CoI(CO)2 → CoI(CO) + CO (gas phase) / CCSD(T)//ωB97X-D3(BJ) (remark: not checked against measurements) / bond dissociation energy at 0 K 1.03 eV
RuAl(110) at a terrace Cl density of 4.0 per nm², etch step *AlCl2 + *Cl → AlCl3(g) (the Al is an adatom, and takes Cl from the terrace), 1.00 nm² surface cell / r2SCAN+rVV10 (remark: r2SCAN+rVV10's magnetism here may be an artefact) / Bader charge of the reacting Cl atom at the transition state -0.68 e
clean Ru(0001) surface, RuO4 adsorbed on a full inhibitor layer of C6H6 (bound by C6H6 → C6H6*; 2.5 per nm²), less one molecule per cell,, 1.57 nm² supercell / transition-state theory on r2SCAN+rVV10 (remark: not checked against measurements; with estimated vibrations) / Arrhenius activation energy of molecular desorption (250 °C) 4.80 eV / log10 of the prefactor of molecular desorption in s⁻¹ (250 °C) 17.7 / log10 of the rate constant of molecular desorption in s⁻¹ (150 °C) -39.5 / log10 of the rate constant of molecular desorption in s⁻¹ (250 °C) -28.6 / log10 of the rate constant of molecular desorption in s⁻¹ (350 °C) -21.1
gas-phase ion-pair formation e⁻ + Rh(MeCp)(CO)2 → Rh(CO)2⁺ + MeCp⁻ + e⁻ / ωB97M-V//ωB97X-D3(BJ) (remark: not checked against measurements; a ground state's spin is unsure) / thermochemical threshold energy at 0 K 9.75 eV
N atom transfer from adsorbed HCN to the Si-terminated (112) surface of tetragonal WSi2, leaving CH* / harmonic transition-state theory on optB88-vdW//rev-vdW-DF2 (remark: the same calculation in rev-vdW-DF2 missed its lab check on barriers; the surface itself rearranges) / log10 of the forward rate constant in s⁻¹ (200 °C) 4.0 / log10 of the forward rate constant in s⁻¹ (300 °C) 5.7 / log10 of the forward rate constant in s⁻¹ (400 °C) 6.8 / log10 of the backward rate constant in s⁻¹ (300 °C, per site at unit coverages) -3.8 / log10 of the reaction probability per collision from the gas (300 °C) 0.0
glassy InGaZnO4, O atom (bonded to 2 In, 1 Ga and 1 Zn at 1.84 to 2.27 Å), quenched structure 4, no defects / r²SCAN (remark: such values missed their lab check; a learned potential made the glass) / quadrupole coupling C_Q of ¹⁷O -2.86 MHz / field-gradient asymmetry η 0.26
amorphous mixed oxide of indium, gallium and zinc in the atomic proportions 4:2:3, O atom (bonded to 2 In, 1 Ga and 1 Zn; 3.93 Å from the defect) at interstitial H (charge -1; as a hydroxyl; nearest metals Ga at 2.2 Å, Zn at 2.2 Å, Ga at 2.5 Å, Zn at 2.6 Å and In at 3.1 Å) / r²SCAN (remark: not checked against measurements; a learned potential made the glass; metals trap two of the electrons, and in HSE06 such forms are almost never as stable as charge +1; includes a lasting rearrangement of the glass; without the cell's charged background, about 0.2 eV higher per unit of positive charge; with the core hole its sign may differ) / initial-state O 1s binding-energy shift (relative to its element's mean in the defect-free film) 0.15 eV / initial-state O 1s binding-energy shift (relative to the same atom without the defect) -0.12 eV
Cu2O(100) with 5.6 bridging OH per nm² (a model of copper's native oxide), reaction C4H9S* → C4H8 + SH* at a full inhibitor layer of butanethiol (bound by BuSH + OH* → C4H9S* + H2O; 5.6 per nm²), 1.43 nm² cell / transition-state theory on HSE06-D3(BJ)//r2SCAN+rVV10 (remark: r2SCAN+rVV10 missed its lab check on layers' densities and losses) / Arrhenius activation energy of the forward reaction (250 °C) 2.81 eV / log10 of the rate constant of the forward reaction in s⁻¹ (250 °C) -14.1 / log10 of the reverse rate constant in s⁻¹ (250 °C) -7.6 / Arrhenius activation energy of desorption of the gaseous product (250 °C) 0.36 eV / log10 of the rate constant of desorption of the gaseous product in s⁻¹ (250 °C) 12.3